First-principles data

1. dipotassium magnesium dicarbonate (#166): AFQMC on the volume (against r2SCAN+rVV10) relative AFQMC correction to the equilibrium volume 1.3 %